First-principles data

At the r²SCANh level, Au4 F1 N1 in P4̄3m, no. 215 shows a calculated minimum vertical band gap of 0.634 eV.

According to GGA-PBE, Mo1 N2 Nb1 in P4/mmm, no. 123 has a DOS near E_F (about ±0.2 eV) of 0.609 states/eV per atom.